HISS predicts that a (101)-oriented tetragonal TiRu5Si4 surface (space group No. 123) (11.5 Å thick) has a theoretical band gap Eg of 0.00 eV. hybrid DFT (HSE06) gives monoclinic Ca3Bi3As2PSe3 (space group No. 8) a theoretical band gap Eg of 1.43 eV. HSEsol gives a (100)-oriented tetragonal La6AgGa surface (space group No. 139) (10.6 Å thick) a theoretical band gap Eg of 0.00 eV. HISS predicts that a (100)-oriented tetragonal CaAl2Se4 surface (space group No. 97) (3.7 Å thick) has a theoretical band gap Eg of 4.13 eV.